DFT results

formula; symmetry; functional; result
TaVPd4; #12; r2SCAN; total DOS at the Fermi energy calculated with SOC 0.44 per eV per atom
Ni2Pt4Cu3; #12; r2SCAN; m(Ni) 0.98 μB
Sr3O(OH)4; P-3m1; r2SCAN+rVV10; "electron density-of-states effective mass 0.48 mₑ; effective density of states for electrons at T = 300 K 8.3e+18 per cm³; spacing of the two lowest CBs 0.82 eV; mh 5.7 mₑ; effective hole mass for density of states calculations 8.4 mₑ; effective DOS Nv (T = 300 K) 6.1e+20 per cm³"
NH4C2HO4; #14; r2SCAN+rVV10; E_form -0.91 eV/atom
MgCoSn3; #12; r2SCAN; "absorptive part of the interband relative permittivity at 3 eV 24; absorptive part of the interband relative permittivity at 5 eV 5.9"
Sc2Pd3Si5; #72; r2SCAN; "R at λ = 450 nm 51 %; R at λ = 550 nm 51 %; R at λ = 633 nm 54 %; R at λ = 650 nm 54 %"
ZrNi2Ga5; I4/mmm; r2SCAN; "C11 224 GPa; C12 62.5 GPa; C13 87.4 GPa; C33 215 GPa; C44 78.0 GPa; C66 66.7 GPa"
Y2MgRu3; P63/mmc; r2SCAN; "absorptive part of the interband relative permittivity at 3 eV 16; absorptive part of the interband relative permittivity at 5 eV 7.2"
AgZn4; #71; r2SCAN; "absorptive part of the interband relative permittivity at 0.5 eV 104; absorptive part of the interband relative permittivity at 0.75 eV 75; absorptive part of the interband relative permittivity at 1 eV 41; absorptive part of the interband relative permittivity at 1.25 eV 33; absorptive part of the interband relative permittivity at 1.5 eV 27; absorptive part of the interband relative permittivity at 2 eV 15"
Sc2MgRh4Ga; #123; r2SCAN; "absorptive part of the interband relative permittivity at 3 eV 10; absorptive part of the interband relative permittivity at 5 eV 12"
Ca2RhHfO6; #14; r2SCAN; "Vzz(Ca) -2.12 ×10²¹ V/m²; Ca quadrupolar asymmetry parameter ηQ 0.22; magnitude of e²qQ/h at the Ca site 2.09 MHz; highest-frequency Ca NQR line 0.445 MHz; Vzz(Rh) -15.2 ×10²¹ V/m²; Rh quadrupolar asymmetry parameter ηQ 0.19"
Pb2NiPdO6; #146; r2SCAN+U shifted to the HSE06 gap; "long-wavelength index of refraction 3.17; ε∞ 10.1; refractive index at 589 nm 2.74; long-wavelength Δn 0.429; birefringence value (Δn) at λ = 589 nm 0.231; absorption threshold for vertical transitions at α = 1 μm⁻¹ 1.25 eV"